Simulation summary

r²SCAN+D3(BJ) gives MoW₂ZrSe₇S (space group No. 6) a R at 589 nm of 35.98 %, a real refractive index (589 nm) of 3.864, a real refractive index (193 nm) of 1.868 and an Im(ñ) at 193 nm of 2.234.